the surface reaction H2* + Cl* → HCl* + H* on the Ru(0001) surface was studied in harmonic transition-state theory on r²SCAN+rVV10//rev-vdW-DF2 (remark: the same calculation in rev-vdW-DF2 missed its lab check on barriers; probably too high; only an estimate, as no saddle converged), where its log10(kf/s⁻¹) at 200 °C, per site at unit coverages equals -2.9, its log10(kf/s⁻¹) at 300 °C, per site at unit coverages equals 0.2, its log10(kf/s⁻¹) at 400 °C, per site at unit coverages equals 2.3 and its log10 of the reverse rate coefficient in s⁻¹ per surface site at 300 °C, for unit coverages of the reacting species equals 11.7.
the reaction tmm* + O* → CH2C(CH)CH2* + OH* on Mo(111) (tmm: trimethylenemethane) was studied in harmonic transition-state theory on r²SCAN+rVV10//rev-vdW-DF2 (remark: the same calculation in rev-vdW-DF2 missed its lab check on barriers), where its log10(kf/s⁻¹) at 200 °C, per site at unit coverages equals 1.5, its log10(kf/s⁻¹) at 300 °C, per site at unit coverages equals 3.4, its log10(kf/s⁻¹) at 400 °C, per site at unit coverages equals 4.7 and its log10 of the reverse rate coefficient in s⁻¹ per surface site at 300 °C, for unit coverages of the reacting species equals 8.5.